First-principles data

Sc2Se2O6ClF in Pm
functional: DFT (r2SCAN)
mean distance from F to its 2 nearest neighbours: 2.459 Å
mean distance from Cl to its 2 nearest neighbours: 2.464 Å